DFT results

Within DFT (PBEsol), As1 I1 Pb1 Zn1 (Pmm2) is found to have a density of electronic states g(E) within roughly 0.2 eV on either side of the Fermi level of 0.333 states/eV per atom and a ⟨vF⟩ of 3.982 10⁵ m/s.
Within DFT (PBEsol), Mn1 Ru3 (P4/mmm) (remark: doubtful) is found to have a density of electronic states g(E) within roughly 0.2 eV on either side of the Fermi level of 1.286 states/eV per atom and a ⟨vF⟩ of 4.338 10⁵ m/s.
ordered Sn0.125Si0.375Ge0.5 (R3m) (-2.25% (0001) biaxial strain) was studied in r2SCAN meta-GGA, where its density of electronic states g(E) within roughly 0.2 eV on either side of the Fermi level equals 0.068 states/eV per atom.
Within r2SCAN meta-GGA, delta2-molybdenum mononitride is found to have a density of electronic states g(E) within roughly 0.2 eV on either side of the Fermi level of 0.445 states/eV per atom and a ⟨vF⟩ of 7.277 10⁵ m/s.
Within DFT (PBE), a nanosheet of Se4 Sn1 Ti1 (under an in-plane biaxial strain of +0.75%) (remark: doubtful) is found to have a density of electronic states g(E) within roughly 0.2 eV on either side of the Fermi level of 0.226 states/eV per atom.
Within DFT-LDA, TiSe2 (titanium diselenide) (P42/nmc) (remark: doubtful) is found to have a density of electronic states g(E) within roughly 0.2 eV on either side of the Fermi level of 0.294 states/eV per atom.
Within DFT-LDA, ordered Ta0.5Nb0.5C (R-3m) (+1.2% (0001) biaxial strain) is found to have a density of electronic states g(E) within roughly 0.2 eV on either side of the Fermi level of 0.358 states/eV per atom and a ⟨vF⟩ of 7.093 10⁵ m/s.
Within DFT (PBE), NiCuSn2 (P-3m1) is found to have a density of electronic states g(E) within roughly 0.2 eV on either side of the Fermi level of 0.389 states/eV per atom and a ⟨vF⟩ of 8.684 10⁵ m/s.